First-principles data

formula, space group, case, functional, remark, phonon frequency (below which 50% of the heat is carried) [THz], phonon mean free path (below which 50% of the heat is carried) [nm]
3C-CSi, F-43m, "Fe interstitial (Fe_i), neutral charge state, spin moment 2 μ_B, defect density 1×10²⁰ cm⁻³, within the RTA at 300 K", r²SCAN + T-matrix and Boltzmann transport, this method missed its lab check; leaves out scattering by the defect's spin or reorientation; may not be converged in the phonon mesh, 1.9, 4100